Computed values

Q: What does r²SCAN give for the (001) face of Pt5SnP (#123) (alternative termination)?
A: The specific surface energy is 1.31 J m-2.

Task: estimate the r²SCAN result for Pr4PtP3 (#221) (remark: 4f levels left out).
Answer: calculated band gap E_g 0.00 eV

Q: What does r²SCAN+rVV10 give for CuAlGeSe4 (#82)?
A: The V/N is 22.9 Å³ per atom.

Task: estimate the B3LYP-D3(BJ) result for HF + O=C(O)C(Cl)(Cl)Cl (240 °C, 20000 Pa) (remark: the pressure is the additive's, beside 1,000 Pa of HF).
Answer: helper's saddle-point energy on nitride -0.45 eV and additive-assisted transition-state energy on oxide 0.22 eV

Task: estimate the HSE result for Zn3WCl12 (#162).
Answer: calculated band gap E_g 2.69 eV

Q: What does VASP (PBEsol with hybrid band edges) give for GaSe with dopant densities of 10^16.6 cm⁻³ for Cd and 10^16 cm⁻³ for O after growth at 575 °C with anion share 1?
A: The log₁₀ of the hole density in cm⁻³ is 16.08, the common logarithm of the compensating charge per cubic centimetre is 15.55, the common logarithm of the solubility per cubic centimeter is 16.38 and the chemical potential excess over saturation is 0.0722 eV.

Q: What does r²SCAN give for Ni2Th2CmN5 (#71)?
A: The mass per unit volume is 11.13 g/cm^3, the E_coh per atom is 6.06 eV atom⁻¹ and the DOS at E_F is 0.265 per eV per atom.

Q: What does GGA-PBE give for the (221) face of CoBe3 (#221) (spin polarisation off)?
A: The specific surface energy is 2.27 J m-2.